Calculated properties

PBEsol ΔSCF on r²SCAN+rVV10 geometries run on dehydrated amorphous SiO2 surface exposing strained silicon atoms and bearing 1.4 free OH groups per square nanometer, S atom (bonded to 2 H, and to Si of the surface) of intact adsorbed H2S, adsorbate coverage of 0.69 per nm² (remark: not checked against measurements; one small patch, and a learned potential made the glass; the surface is metastable, as it has a lower form) finished: core-level S 2p3/2 binding-energy shift (relative to S bonded to 2 H in gaseous H2S) = 1.41 eV
PBEsol ΔSCF on r²SCAN+rVV10 geometries run on bare, unpassivated (-111) surface of the monoclinic polymorph of HfO2, S atom (bonded to H and C, and to Hf of the surface; donating an H bond to O) of intact adsorbed EtSH, adsorbate coverage of 0.76 per nm² (remark: not checked against measurements; at best metastable, as a reacted form is lower) finished: core-level S 2p3/2 binding-energy shift (relative to S bonded to H and C in gaseous EtSH) = -0.82 eV
PBEsol ΔSCF on r²SCAN+rVV10 geometries run on Ru(0001) slab with an ordered (2×2) overlayer of O adatoms in threefold hcp positions (¼ monolayer), S atom (in C6H5S; bonded to C, and to 2 Ru of the surface) of reacted PhSH (split into C6H5S (on O and Ru) and H (on Ru)), adsorbate coverage of 0.99 per nm² (remark: not checked against measurements; other products may be lower) finished: core-level S 2p3/2 binding-energy shift (relative to S bonded to H and C in gaseous PhSH, after adding the adsorbate-free surface's work function) = -1.82 eV
r²SCAN ΔSCF on r²SCAN+rVV10 geometries run on H–Si(100)(2×1) with one Si–H bond per dimer atom, S atom (in COS; bonded to C, and to Si of the surface) of reacted COS (inserted into a surface Si-Si bond), adsorbate coverage of 0.85 per nm² (remark: not checked against measurements; other products may be lower) finished: core-level S 2p3/2 binding-energy shift (relative to S bonded to C in gaseous COS) = -3.91 eV, initial-state part of the S 2p3/2 shift (relative to S bonded to C in gaseous COS) = -0.81 eV, final-state (screening) part of the S 2p3/2 shift (relative to S bonded to C in gaseous COS) = -3.10 eV
r²SCAN ΔSCF on r²SCAN+rVV10 geometries run on bare Ir(111) slab, S atom (in F3S; bonded to 3 F, and to Ir of the surface) of reacted SF6 (split into F3S (on Ir) and 3 × F (on Ir)), adsorbate coverage of 0.98 per nm² (remark: not checked against measurements; other products may be lower) finished: core-level S 2p3/2 binding-energy shift (relative to S bonded to 6 F in gaseous SF6, after adding the adsorbate-free surface's work function) = -6.41 eV, initial-state part of the S 2p3/2 shift (relative to S bonded to 6 F in gaseous SF6, after adding the adsorbate-free surface's work function) = -2.28 eV, final-state (screening) part of the S 2p3/2 shift (relative to S bonded to 6 F in gaseous SF6, after adding the adsorbate-free surface's work function) = -4.13 eV
RPBE ΔSCF on r²SCAN+rVV10 geometries run on bare NiAl(110), S atom (in F3S; bonded to 3 F, and to Ni of the surface) of reacted SF6 (split into F3S (on Ni) and 3 × F (on Al)), coverage 1.08 per nm² (remark: not checked against measurements; other products may be lower) finished: core-level S 2p3/2 binding-energy shift (relative to S bonded to 6 F in gaseous SF6, after adding the adsorbate-free surface's work function) = -7.71 eV
r²SCAN ΔSCF on r²SCAN+rVV10 geometries run on OH-terminated amorphous Al2O3 (7.2 OH nm⁻²), S atom (in a molecule with no bond to the surface; bonded to 2 C) of intact adsorbed thiophene, adsorbate coverage of 0.90 per nm² (remark: not checked against measurements; one small patch, and a learned potential made the glass; the surface is metastable, as it has a lower form; a bond of the surface opens) finished: core-level S 2p3/2 binding-energy shift (relative to S bonded to 2 C in gaseous thiophene) = -0.70 eV, initial-state part of the S 2p3/2 shift (relative to S bonded to 2 C in gaseous thiophene) = 0.17 eV, final-state (screening) part of the S 2p3/2 shift (relative to S bonded to 2 C in gaseous thiophene) = -0.87 eV
PBEsol ΔSCF on r²SCAN+rVV10 geometries run on (110) surface of molybdenum with a 2×1 superstructure of oxygen in threefold hollows at half-monolayer coverage, S atom (in SH; bonded to H, and to 3 Mo of the surface) of reacted H2S (split into SH (on Mo) and H (on Mo)), adsorbate coverage of 0.89 per nm² (remark: not checked against measurements; other products may be lower) finished: core-level S 2p3/2 binding-energy shift (relative to S bonded to 2 H in gaseous H2S, after adding the adsorbate-free surface's work function) = -2.83 eV